Simulation summary

At the r2SCAN level, Co2FeSi (cobalt iron silicide) (P4/mmm, No. 123) shows a L* of 78, a colour parameter a* of -5, a b* of 0.00 and a chroma C* of 5. According to r2SCAN, the Ni-Pd-Au-In compound NiPdAuIn (F-43m, No. 216) has a L* of 81, a colour parameter a* of -1, a b* of 5 and a chroma C* of 5. According to r2SCAN, the Ag-In-Sn compound Ag8InSn2 (C2/m, No. 12) has a L* of 86, a colour parameter a* of -1, a b* of 1 and a chroma C* of 1. According to r2SCAN, Ba2In5Ga3 (P-4m2) has a L* of 82, a colour parameter a* of 0.00, a b* of -4 and a chroma C* of 4. According to r2SCAN+rVV10, La3P2Te (Immm, No. 71) has a L* of 62, a colour parameter a* of -1, a b* of 0.00 and a chroma C* of 1. At the r2SCAN level, SrPdAs (strontium palladium arsenide) (P-6m2, No. 187) shows a L* of 71, a colour parameter a* of -2, a b* of 3 and a chroma C* of 4. At the r2SCAN level, the Zn-Ga-Al compound Zn2Ga5Al2 (P-1, No. 2) shows a L* of 94, a colour parameter a* of -1, a b* of 0.00 and a chroma C* of 1. According to r2SCAN, Ni4ZrSc2Ge2Si2 (Immm, No. 71) has a L* of 76, a colour parameter a* of -2, a b* of 6 and a chroma C* of 7. According to r2SCAN, Ta3Nb4Mo4 (C2/m) has a L* of 82, a colour parameter a* of 0.00, a b* of 3 and a chroma C* of 3. According to r2SCAN, the Ho-Pt-In compound HoPt4In (F-43m, No. 216) has a L* of 81, a colour parameter a* of -7, a b* of 4 and a chroma C* of 8. According to r2SCAN, the Ca-Y compound Ca2Y (P-3m1, No. 164) has a L* of 81, a colour parameter a* of -2, a b* of 5 and a chroma C* of 6. At the r2SCAN level, ScNi6Ge6 (scandium nickel germanide) (Immm, No. 71) shows a L* of 76, a colour parameter a* of -1, a b* of 4 and a chroma C* of 4. At the r2SCAN level, Mg2RuIrP2 (magnesium ruthenium iridium phosphide) (Ibam, No. 72) shows a L* of 65, a colour parameter a* of 2, a b* of -5 and a chroma C* of 6. At the r2SCAN level, the Ba-Pd-Ag compound Ba4Pd3Ag (Pmm2, No. 25) shows a L* of 71, a colour parameter a* of 1, a b* of 0.00 and a chroma C* of 1. According to r2SCAN, V2RuN (vanadium ruthenium nitride) (R3m, No. 160) has a L* of 86, a colour parameter a* of 1, a b* of 0.00 and a chroma C* of 2. According to r2SCAN, Sc6Si2SeS3 (C2/m, No. 12) has a L* of 69, a colour parameter a* of -1, a b* of 5 and a chroma C* of 5.